DFT results

## Sb4SSeTe4 in R3m
r2SCAN+rVV10 results
unit cell dimension a: 4.183 Å
lattice constant c: 60.05 Å
density: 6.070 g/cm³
mean nearest-neighbor separation: 2.956 Å